DFT results

Cu4 Pd1 Y5(110) [P4/mmm, No. 123] (t_film = 9.7 Å) was studied in r2SCAN, where its calculated band gap equals 0.00 eV.
Within PBEsol, Ba4 Bi4 Ca1 Sr3 [I-42m, No. 121] is found to have a calculated band gap of 0.00 eV.
Within HSEsol, the (11-20) surface of BeZnS2 [Cm] (7.2 Å film) is found to have a calculated band gap of 4.15 eV.
ordered Ba0.5Sr0.5Cl2(11-20) [R-3m, No. 166] (t_film = 7.5 Å) was studied in HSE06, where its calculated band gap equals 5.66 eV.